First-principles data

compound & space group & functional & directional harmonic mean hole mass ⟨1/mh*⟩⁻¹ [m0] \\
\hline
Mg2TaN3 & C2/c & MN15-L & 0.578 \\